Computed values

formula	case	method	remark	shortest bond length Zr-N [Å]	longest bond length Zr-N [Å]	shortest bond length Zr-N (to the surface) [Å]	longest bond length Zr-N (to the surface) [Å]	height above the adsorbate-free surface's top heavy atom [Å]
β-Si₃N₄(0001) surface with 6.0 NH₂ and 6.0 NH groups per nm²	Zr atom (in C9H24N3Zr; bonded to 3 N, and to 2 N of the surface) of the adsorbed product of the step N-H* + Zr(NEtMe)4 → N-Zr(NEtMe)3* + HNEtMe, at a coverage of 0.67/nm²	r2SCAN+rVV10	the product may have lower forms	2.08	2.12	2.13	2.72	1.6